crystal & space group & case & theory & remark & result & measured \\
\hline
Ca₂La₄Mn₂ON & I4/mmm, no. 139 & - & DFT (r2SCAN) & - & formation energy -0.86 eV/atom & - \\
SrScAu2Ga2 & P-3m1 & - & hybrid DFT (HSE06) & - & formation energy -0.78 eV/atom & - \\
Hf₂ZnN & C2/m, no. 12 & - & DFT (r2SCAN) & - & density of states within about 0.4 eV of the Fermi level 0.358 states/eV per atom & - \\
ordered CsBeP₀.₅As₀.₅ & P6̄m2, no. 187 & - & DFT (PBEsol) & - & volume 24.6 Å³/atom & - \\
ilmenite NiTiO₃ & R3̄, no. 148 & under uniaxial strain of -1.5% in the [0001] direction & B3LYP & not the ground state & largest spin moment on one atom 1.709 μB; energy relative to the unstrained cell 1.722 meV/atom; uniaxial stress, positive in tension -3.534 GPa & unstrained NiTiO3 (R-3): ordered moment 2.3 μB (for Ni, neutron diffraction) \\
SrAu2Al3 & P6/mmm & - & DFT (PBEsol) & - & density of states within about 0.4 eV of the Fermi level 0.347 states/eV per atom; highest zone-centre vibration of the computed cell 369.4 cm⁻¹ & - \\
ZnSnSb₂ & I4̄2d, no. 122 & +1.2% biaxial strain parallel to (001) & optPBE-vdW & - & energy relative to the unstrained cell 1.503 meV/atom; mean in-plane stress, positive in tension 0.653 GPa & - \\
MnRu₂Sb & R3̄m, no. 166 & - & hybrid DFT (HSE06) & - & calculated band gap 0.00 eV & - \\
emplectite (CuBiS₂) & - & pressurized to 1.5 GPa & r²SCAN+D3(BJ)-ATM & - & calculated band gap 0.74 eV & CuBiS2 (Pnma) at ambient pressure: band gap 1.65 eV (approximate value) \\
TaRuIrCo & Pmmm, no. 47 & - & LAK & - & volume 14.3 Å³/atom & - \\
MoSnS₃Se & C2/m, no. 12 & - & DFT (LDA) & - & density of states within about 0.4 eV of the Fermi level 0.504 states/eV per atom & - \\
Cs₂AgBiCl₆ double perovskite & - & -2.4% biaxial strain parallel to (001) & DFT (PBEsol) & - & lowest optical phonon at the zone centre (negative if imaginary) -40.98 cm⁻¹; mean electronic relative permittivity 4.574; long-wavelength refractive index (mean over directions) 2.139; birefringence (extraordinary less ordinary index) -0.082 & - \\
TiCuAl₄ & P3m1, no. 156 & - & PET-OMAD-S (machine-learned potential) & without LO-TO splitting & highest zone-center phonon 316 cm-1 & - \\
Ga₂Al₃N₃P₂ & R3m, no. 160 & - & DFT (LDA) & - & volume 13.8 Å³/atom & - \\
TiWPtAl₃ & Amm2, no. 38 & - & PET-OMat-S (machine-learned potential) & without LO-TO splitting & highest zone-center phonon 364 cm-1 & - \\
CuSnAsSb & R3m, no. 160 & - & DFT (PBEsol) & - & resistivity at 300 K 38.0 μΩ cm & - \\